First-principles data

Formula, Symmetry, Method, L* (CIELAB colour), Color coordinate a*, CIELAB yellow-blue coordinate b*, CIELAB chroma C*
AuPdSr2, P21/m, r²SCAN, 75, 4, 4, 6
HfMg5Pd6, Immm, r²SCAN, 82, -1, 7, 7